DFT results

Within rev-vdW-DF2, the Ru(CH3C(CH)C(CH2)CH3) adspecies on (0001)-oriented Ru is found to have a Bader charge on the adsorbate (net) of -0.39 e, a work function change upon adsorption at one adsorbate per 1.02 nm² of -0.92 eV and a largest harmonic frequency of the adsorbed species of 3087 cm-1.